crystal & space group & case & theory & remark & result & observed \\
\hline
tetragonal Al2NiRh & P4/mmm, No. 123 & neutral Al_Ni center (next to 8 Al, 1 Ni and 5 Rh), 24-atom cell & r²SCAN & doubtful: the average over energy may be far from the value at the Fermi level itself, and can even change the other way & electronic DOS in a window of about ±0.4 eV centered on the Fermi energy 0.450 states/eV per atom & - \\
hexagonal SnZr2 & P63/mmc, No. 194 & Mo_Zr center (11-fold site), 1 in 24 & HSE06 & - & electronic DOS in a window of about ±0.4 eV centered on the Fermi energy 0.479 states/eV per atom & - \\
TaCrB4 & P6/mmm & Ti substituting for Cr, 1 in 4 & PBEsol & - & electronic DOS in a window of about ±0.4 eV centered on the Fermi energy 0.379 states/eV per atom; spin polarization around the Fermi energy 19.61 %; total spin moment per cell 4.717 μ_B; maximum local spin moment 1.520 μ_B & - \\
triclinic C7Hf3NbTa3 & P1, No. 1 & neutral V_Hf center (site 3 of 3), 28-atom cell & r²SCAN & - & electronic DOS in a window of about ±0.4 eV centered on the Fermi energy 0.214 states/eV per atom & - \\
Si4CGe3 & P-4m2 & As substituting for Ge (site 1 of 2), 1 in 12 & r2SCAN+SOC & - & electronic DOS in a window of about ±0.4 eV centered on the Fermi energy 0.135 states/eV per atom & - \\
tetragonal Al4CuTi & I4/mmm, No. 139 & - & HSE12s & - & electronic DOS in a window of about ±0.4 eV centered on the Fermi energy 0.562 states/eV per atom & - \\
rhombohedral C2N3Ti4V & R3m, No. 160 & As_N center (site 3 of 3), 1 in 12 & PBEsol & - & electronic DOS in a window of about ±0.4 eV centered on the Fermi energy 0.371 states/eV per atom & - \\
hexagonal FGT & P63/mmc, No. 194 & neutral Te_i center, 36-atom cell & r2SCAN+D3(BJ) & - & electronic DOS in a window of about ±0.4 eV centered on the Fermi energy 0.473 states/eV per atom; spin polarization around the Fermi energy -9.04 %; total spin moment per cell 42.73 μ_B; maximum local spin moment 2.888 μ_B & - \\
tetragonal Al3SiSr & I4mm, No. 107 & Ge_Si center, 1 in 5 & r²SCAN & - & electronic DOS in a window of about ±0.4 eV centered on the Fermi energy 0.371 states/eV per atom & - \\
monoclinic Hf3N8Ti2Zr3 & Cm, No. 8 & neutral V_N center (next to 4 Hf, 1 Ti and 1 Zr), 48-atom cell & v2-sregTM & - & electronic DOS in a window of about ±0.4 eV centered on the Fermi energy 0.383 states/eV per atom & - \\
orthorhombic In6IrSr & Pmma, No. 51 & neutral V_Sr center, 32-atom cell & r2SCAN+SOC & - & electronic DOS in a window of about ±0.4 eV centered on the Fermi energy 0.300 states/eV per atom & - \\
hexagonal HfMoN2 & P-6m2, No. 187 & neutral N_Mo center, 32-atom cell & HSE06 & - & electronic DOS in a window of about ±0.4 eV centered on the Fermi energy 0.289 states/eV per atom & - \\
monoclinic N7Zr8 & C2/m, No. 12 & neutral N_i center, 30-atom cell & PBEsol & - & electronic DOS in a window of about ±0.4 eV centered on the Fermi energy 0.334 states/eV per atom & - \\
TaNbV2O6 & R3 & W substituting for Ta, 1 in 4 & HSE06 & - & electronic DOS in a window of about ±0.4 eV centered on the Fermi energy 0.058 states/eV per atom; spin polarization around the Fermi energy -97.23 %; total spin moment per cell 15 μ_B; maximum local spin moment 2.284 μ_B & - \\
cubic Fe4TiZn & F-43m, No. 216 & Ga_Zn center, 1 in 4 & BEEF-vdW & doubtful & electronic DOS in a window of about ±0.4 eV centered on the Fermi energy 0.762 states/eV per atom; spin polarization around the Fermi energy -11.74 %; total spin moment per cell 24.94 μ_B; maximum local spin moment 1.849 μ_B & - \\
monoclinic Ir2La2PdZn & C2/m, No. 12 & - & BEEF-vdW & - & electronic DOS in a window of about ±0.4 eV centered on the Fermi energy 0.530 states/eV per atom; LaIrPd–LaIrZn mixing energy (Imma endmembers as reference) -61.38 meV/atom & - \\
Au & Im-3m & Al substituting for Au, 1 in 32 & r2SCAN+SOC & - & electronic DOS in a window of about ±0.4 eV centered on the Fermi energy 0.287 states/eV per atom & - \\
edgarite (FeNb3S6) & - & - & r²SCAN & doubtful: the run may have ended in a false, metastable or unconverged electronic or spin state & electronic DOS in a window of about ±0.4 eV centered on the Fermi energy 0.281 states/eV per atom; spin polarization around the Fermi energy 49.46 %; maximum local spin moment 1.399 μ_B & ordered moment 3.8 μB (for Fe, 4.2 K) \\
trigonal Al2MoN2Zr3 & P3m1, No. 156 & - & PBEsol & - & electronic DOS in a window of about ±0.4 eV centered on the Fermi energy 0.433 states/eV per atom & - \\
tetragonal CaGe2PdPt & I-4m2, No. 119 & neutral V_Ge center, 25-atom cell & optB88-vdW & - & electronic DOS in a window of about ±0.4 eV centered on the Fermi energy 0.450 states/eV per atom & - \\
Ba5Ag2Sn & Fmmm & - & HSE06 & - & electronic DOS in a window of about ±0.4 eV centered on the Fermi energy 0.764 states/eV per atom & - \\
B2 ruthenium aluminide & Pm-3m, No. 221 & Ta_Ru center, 1 in 16 & HSE06 & - & electronic DOS in a window of about ±0.4 eV centered on the Fermi energy 0.393 states/eV per atom & - \\
monoclinic AsSZr & C2/m, No. 12 & neutral V_Zr center, 30-atom cell & r2SCAN+SOC & - & electronic DOS in a window of about ±0.4 eV centered on the Fermi energy 0.259 states/eV per atom & - \\
Mg3Ag2Ga9 & C2/m & Cu substituting for Ag, 1 in 4 & PBEsol & - & electronic DOS in a window of about ±0.4 eV centered on the Fermi energy 0.295 states/eV per atom & - \\
Nb2RhS6 & - & nanosheet & r2SCAN+SOC & - & electronic DOS in a window of about ±0.4 eV centered on the Fermi energy 0.308 states/eV per atom & - \\
tetragonal NiRh4Sb3Sr2 & P-4m2, No. 115 & neutral V_Sb center (4-fold site), 30-atom cell & HSEsol & - & electronic DOS in a window of about ±0.4 eV centered on the Fermi energy 0.424 states/eV per atom; spin polarization around the Fermi energy -16.79 %; total spin moment per cell 4.24 μ_B; maximum local spin moment 1.275 μ_B & - \\
Y6PdIn2 & P-62m & Lu substituting for Y (14-fold site), 1 in 18 & rev-vdW-DF2 & - & electronic DOS in a window of about ±0.4 eV centered on the Fermi energy 1.398 states/eV per atom & - \\
Mg5Pt6Al & Immm & neutral Mg vacancy (site 1 of 3), 24-atom cell & SCAN+rVV10 & - & electronic DOS in a window of about ±0.4 eV centered on the Fermi energy 0.224 states/eV per atom & - \\
hexagonal ditungsten trinitride & - & F_N center (6-fold site), 16.7% F & rVV10 & - & electronic DOS in a window of about ±0.4 eV centered on the Fermi energy 0.505 states/eV per atom & - \\
A15 GeMo3 & - & - & PBEsol & - & electronic DOS in a window of about ±0.4 eV centered on the Fermi energy 0.506 states/eV per atom & - \\
tetragonal MoPt3 & P4/mmm, No. 123 & Mn_Mo center, 1 in 9 & HSE06 & - & electronic DOS in a window of about ±0.4 eV centered on the Fermi energy 0.554 states/eV per atom; spin polarization around the Fermi energy 1.67 %; total spin moment per cell 4.232 μ_B; maximum local spin moment 4.293 μ_B & - \\
cubic Co2ZnZr & Fm-3m, No. 225 & - & PBEsol & - & electronic DOS in a window of about ±0.4 eV centered on the Fermi energy 0.516 states/eV per atom & - \\